Calculated properties

- clean (111) surface of copper, (cyclopentadienyl)trimethoxohafnium adsorbed on a full inhibitor layer of acetic acid (bound by AcOH → C2H3O2* + ½ H2; 6.7 per nm²), less one molecule per cell,, in-plane cell area 1.48 nm²: transition-state theory on rev-vdW-DF2//r²SCAN+rVV10 (remark: not checked against measurements; with estimated vibrations) log10 of the rate constant of molecular desorption in s⁻¹ (150 °C) 12.2